Simulation summary

An O atom (bonded to 2 Ga and 1 Zn; 3.92 Å from the defect) at interstitial H (charge -1; as a hydroxyl; nearest metals Ga at 2.2 Å, Zn at 2.4 Å, Ga at 2.4 Å, In at 2.9 Å and Ga at 3.0 Å) in am-InGaZnO₄ was studied in HSE06 on r²SCAN geometries (remark: such values missed their lab check; a learned potential made the glass; metals trap two of the electrons, and in HSE06 such forms are almost never as stable as charge +1; includes a lasting rearrangement of the glass), where its quadrupole coupling C_Q of ¹⁷O equals 5.64 MHz.